Computed values

DFT-r2SCAN predicts that Cu3DyS3 (R-3) has a mn* parallel to the (001) plane of 0.80 mₑ and an effective electron mass in the c direction of 0.76 mₑ.
DFT-r2SCAN predicts that Ti2RhZn (P4/mmm) has a plasma frequency ωp of 4.13 eV, a root mean square (RMS) electron velocity on the Fermi surface of 3.55 ×10⁵ m/s, a ρλ of 10.7 ×10⁻¹⁶ Ω m², a smallest intraband plasma frequency of 3.27 eV, a maximum plasma frequency of 4.50 eV and a ρ0λ along the best axis of 9.48 ×10⁻¹⁶ Ω m².
r2SCAN+rVV10 gives ZnK2GeS4 (I-4) an electron effective mass mn* (density of states) of 0.45 mₑ, a 300 K effective density of conduction-band states NC of 7.7e+18 per cm³, an energy separation to the next conduction band of 1.30 eV, an effective mass (holes) of 1.0 mₑ, a density of states effective mass of holes of 1.0 mₑ and an effective density of states for holes at T = 300 K of 2.6e+19 per cm³.
DFT-r2SCAN predicts that Rb3Bi(PO4)2 (P-3m1) has a Bader volume averaged over Rb sites of 25.4 Å³, a Bader volume averaged over Bi sites of 17.3 Å³, a Bader volume averaged over P sites of 2.8 Å³ and a Bader volume averaged over O sites of 17.1 Å³.
DFT-r2SCAN gives Cu2Pd5Te (I4/mmm) a Fermi-level DOS including spin-orbit effects of 0.35 per eV per atom.
DFT-r2SCAN predicts that Cu4Ca2GeSi (P-3m1) has an Im ε_inter at ħω = 3 eV of 8.6 and an Im ε_inter at ħω = 5 eV of 5.8.
r2SCAN+rVV10 gives C6H5NO7PbS (P-1) a bulk modulus divided by modulus of rigidity of 2.49, a longitudinal sound velocity of 3.40 km/s, a shear sound velocity of 1.74 km/s, a vm of 1.95 km/s, a characteristic Debye temperature Θ of 263 K and a minimal lattice thermal conductivity (k_min) of 0.78 W m⁻¹ K⁻¹.
r2SCAN+rVV10 gives SnIrSe4 (C2/m) a plasma frequency ωp of 2.27 eV, a root mean square (RMS) electron velocity on the Fermi surface of 2.70 ×10⁵ m/s, a ρλ of 29.2 ×10⁻¹⁶ Ω m², a smallest intraband plasma frequency of 1.61 eV, a maximum plasma frequency of 3.12 eV and a ρ0λ along the best axis of 16.4 ×10⁻¹⁶ Ω m².